Computed values

| compound | space group | theory | remark | result | measured |
|---|---|---|---|---|---|
| Be2CaSi2 | I4/mmm | r2SCAN meta-GGA | - | volume 15.1 Å^3/atom | - |
| V2O5 | Cc | r2SCAN meta-GGA | - | mass per unit volume 4.08 g/cm³; signed distance to the hull of all other phases (positive above) 61 meV per atom; cohesive energy Ec 5.78 eV atom⁻¹ | V2O5 (Pmmn): cohesive energy = 5.6292 eV per atom (0 K); V2O5 (α, Pmmn): density = 3.4 g/cm³ |
| Pb2IO3F3 | Aem2 | HSE06 hybrid DFT | - | calculated bandgap energy 4.27 eV | - |
| PtHgS2 | C2/m | HSE06 hybrid DFT | - | calculated smallest valence-to-conduction band separation at the same k-point 1.93 eV | - |
| Ba2CsCl5 | I4/mcm | r²SCAN+rVV10 | - | mass per unit volume 3.76 g/cm³; signed distance to the hull of all other phases (positive above) 38 meV per atom; cohesive energy Ec 4.29 eV atom⁻¹ | - |
| Ni3SiC | Pm-3m | r2SCAN meta-GGA | - | occupied Ni d-band center -2.79 eV | - |
| MgTlCsSe2 | I-4m2 | HSEsol | - | ΔHf -0.76 eV atom⁻¹ | - |
| elpasolite Rb2KScF6 | Fm-3m | r2SCAN meta-GGA | - | ΔHf -3.57 eV atom⁻¹ | - |
| Ni3Lu4O9 | C2/m | r2SCAN meta-GGA | - | ΔHf -2.73 eV atom⁻¹ | - |
| CaCl2 | Fm-3m | r²SCAN, of the electrons alone, at long wavelengths | - | index of refraction (n) 1.723; refractive index anisotropy (Δn) 0.000 | CaCl2 (hydrophilite, Pnnm): refractive index = 1.605 (at 589 nm) |
| Rh2Ta | Pnma | DFT (PBE) | - | ΔHf -0.58 eV atom⁻¹ | - |
| Ga4Ni7Hf4 | P-43m | DFT (PBE) | - | shear modulus G 42.9 GPa; Young's modulus of elasticity 117 GPa | - |
| Al2Pd2Si(01-12) surface | P-3m1 | r2SCAN meta-GGA | - | surface energy 1.24 J m⁻² | - |
| PaRbS3 | Pm-3m | DD-r²SCANH with spin-orbit coupling | - | offset of the lowest direct gap above the band gap computed with DD-r²SCANH 0.00 eV | - |
| arsenopyrite-type RhSb2 | - | r2SCAN meta-GGA | - | mass per unit volume 8.65 g/cm³; signed distance to the hull of all other phases (positive above) -35 meV per atom; cohesive energy Ec 4.01 eV atom⁻¹ | density = 8.89 g/cm³ (X-ray density) |
| HfMoO7Te | P-1 | r²SCAN+D4 | - | calculated bandgap energy 4.01 eV | - |
| antiperovskite AgMn3N | Pm-3m | r2SCAN meta-GGA | - | magnetic energy difference ΔE = E_other − EFM (lowest-energy other order) 12 meV per magnetic atom | - |
| B1 MgS | - | HSE06 hybrid DFT | - | calculated bandgap energy 3.81 eV | - |
| CuHCl2F | Pnma | r2SCAN meta-GGA | the magnetic order is undecided | maximum local magnetic moment 0.58 Bohr magnetons; saturation magnetization 0.13 T; magnetic energy difference ΔE = E_other − EFM (lowest-energy other order) 0.0 meV per magnetic atom | - |
| RhSiTe3 | R-3 | HSE06 hybrid DFT | - | calculated smallest valence-to-conduction band separation at the same k-point 1.39 eV | - |
| WMnNaBr6 | P312 | r2SCAN meta-GGA | - | r2SCAN saturation magnetization μ_0M_s 0.09 T | - |
| MnReZr | Imma | r2SCAN meta-GGA | - | ΔHf -0.31 eV atom⁻¹ | - |
| RbTiC2O6 | P6_3/mmc | r²SCAN+rVV10 | - | ΔHf -2.09 eV atom⁻¹ | - |
| BiTeF | P3m1 | r²SCAN+D4 | - | volume 25.1 Å^3/atom | - |